DFT results

Si(100)-(2×1), with one NH2 and one H on each dimer, and every NH2 on the same side of the row, surface Si atom (bonded to N and Si, and to F and Cl of the adsorbate; 0.5 Å above the adsorbate-free surface's top heavy atom) beside reacted ClF3 (split into Cl (on Si) and 3 × F (on Si)), coverage 0.85 per nm² by HSE06 ΔSCF on r2SCAN+rVV10 geometries (remark: other products may be lower) → Si 2p3/2 XPS binding energy referred to the vacuum level of the surface before adsorption and calibrated to a single measured peak 106.43 eV, E_B(Si 2p3/2) − E_B(substrate Si 2p3/2) 3.08 eV
bare NiSi(010), in the setting Pnma, whose b is the shortest axis, surface Si atom (bonded to 4 Ni and Si, and to N of the adsorbate; level with the adsorbate-free surface's top heavy atom; one of 2 alike) beside intact adsorbed benzotriazole, coverage 0.89 per nm² by PBEsol ΔSCF on r2SCAN+rVV10 geometries (remark: its lab check passed, but had no case like this; the thin slab distorts; the surface is metastable, as it has a lower form) → silicon 2p3/2 electron binding energy below the Fermi level after calibration against a single experimental peak 99.80 eV, E_B(Si 2p3/2) − E_B(substrate Si 2p3/2) 0.04 eV
dehydrated a-SiO2 (strained, exposed Si sites, 1.4 free OH nm⁻²), surface Si atom (bonded to 3 O, and to O of the adsorbate; 1.0 Å below the adsorbate-free surface's top heavy atom) beside reacted benzaldehyde (inserted into a surface Si-O bond), 0.69 nm⁻² coverage by HSE06 ΔSCF on r2SCAN+rVV10 geometries (remark: its lab check passed, but had no case like this; one small patch, and a learned potential made the glass; the surface is metastable, as it has a lower form; other products may be lower) → Si 2p3/2 XPS binding energy referred to the vacuum level of the surface before adsorption and calibrated to a single measured peak 108.75 eV, E_B(Si 2p3/2) − E_B(substrate Si 2p3/2) -0.10 eV
bare CoSi2(111), ending in a Si-Co-Si trilayer, surface Si atom (bonded to 3 Co and 3 Si, and to Br of the adsorbate; 0.1 Å below the adsorbate-free surface's top heavy atom) beside adsorbed atomic Br, coverage 0.91 per nm² by PBEsol ΔSCF on r2SCAN+rVV10 geometries (remark: its lab check passed, but had no case like this) → silicon 2p3/2 electron binding energy below the Fermi level after calibration against a single experimental peak 99.58 eV, E_B(Si 2p3/2) − E_B(substrate Si 2p3/2) 0.00 eV
β-Si3N4(0001) with 6.0 Cl and 6.0 NH per nm² by r2SCAN ΔSCF on r2SCAN+rVV10 geometries (remark: its lab check passed, but had no case like this) → E_B(Si 2p3/2) (interior site ~5 Å deep, E_vac = 0, calibrated to one experimental line) 106.91 eV, E_B(N 1s) (interior site ~5 Å deep, E_vac = 0, calibrated to one experimental line) 402.66 eV
(2×2)-O_hcp/Ru(0001) at θ_O = 0.25, Si atom (in C6H14NSi; bonded to N, and to O and 2 Ru of the surface) of reacted SiH3(NiPr2) (split into C6H14NSi (on O and Ru) and 3 × H (on Ru)), 0.99 nm⁻² coverage by RPBE ΔSCF on r2SCAN+rVV10 geometries (remark: its lab check passed, but had no case like this; other products may be lower) → silicon 2p3/2 electron binding energy below the Fermi level after calibration against a single experimental peak 100.00 eV
clean amorphous Al2O3 surface, Si atom (in SiH3; bonded to 3 H, and to O of the surface) of reacted SiH4 (split into SiH3 (on O) and H (on Al)), 0.90 nm⁻² coverage by r2SCAN ΔSCF on r2SCAN+rVV10 geometries (remark: its lab check passed, but had no case like this; one small patch, and a learned potential made the glass; other products may be lower) → Si 2p3/2 XPS binding energy referred to the vacuum level of the surface before adsorption and calibrated to a single measured peak 107.36 eV
bare Mo(110), Si atom (in SiH; bonded to H, and to 4 Mo of the surface) of reacted SiH4 (split into SiH (on Mo) and 3 × H (on Mo)), coverage 0.89 per nm² by PBEsol ΔSCF on r2SCAN+rVV10 geometries (remark: its lab check passed, but had no case like this; other products may be lower) → silicon 2p3/2 electron binding energy below the Fermi level after calibration against a single experimental peak 99.10 eV
Si0.5Ge0.5(100)-(2×1) with the dangling bond of every dimer atom saturated by one H, surface Si atom (bonded to 3 Ge, and to Hf of the adsorbate; level with the adsorbate-free surface's top heavy atom) beside the adsorbed product of the step Si-H* + HfCl4 → Si-HfCl3* + HCl, 0.82 nm⁻² coverage by HSE06 ΔSCF on r2SCAN+rVV10 geometries (remark: its lab check passed, but had no case like this; one random arrangement of the alloy; the product may have lower forms) → Si 2p3/2 XPS binding energy referred to the vacuum level of the surface before adsorption and calibrated to a single measured peak 103.74 eV, E_B(Si 2p3/2) − E_B(substrate Si 2p3/2) -0.26 eV
clean TiN(100), Si atom (in Cl3Si; bonded to 3 Cl, and to Ti of the surface) of reacted SiCl4 (split into Cl3Si (on Ti) and Cl (on Ti)), 0.86 nm⁻² coverage by PBEsol ΔSCF on r2SCAN+rVV10 geometries (remark: its lab check passed, but had no case like this; other products may be lower) → silicon 2p3/2 electron binding energy below the Fermi level after calibration against a single experimental peak 101.84 eV
0.25 ML O(fcc)/Ir(111)-(2×2), Si atom (bonded to 4 C) of intact adsorbed SiMe4, 0.98 nm⁻² coverage by PBEsol ΔSCF on r2SCAN+rVV10 geometries (remark: its lab check passed, but had no case like this) → silicon 2p3/2 electron binding energy below the Fermi level after calibration against a single experimental peak 99.63 eV
gaseous trimethoxy(propyl)silane (Si(nPr)(OMe)3), Si atom (bonded to 3 O and C), isolated, in vacuum by PBEsol ΔSCF on r2SCAN+rVV10 geometries → Si 2p3/2 XPS binding energy on the vacuum scale with single-line experimental calibration 107.03 eV, ΔBE(Si 2p3/2) vs. gas-phase SiH4 (reference Si bonded to 4 H) -0.07 eV
bare AlN(10-10), Si atom (in C3H9Si; bonded to 3 C, and to N of the surface) of reacted SiMe3Cl (split into C3H9Si (on Al and N) and Cl (on Al)), coverage 1.08 per nm² by HSE06 ΔSCF on r2SCAN+rVV10 geometries (remark: its lab check passed, but had no case like this; other products may be lower) → Si 2p3/2 XPS binding energy referred to the vacuum level of the surface before adsorption and calibrated to a single measured peak 105.83 eV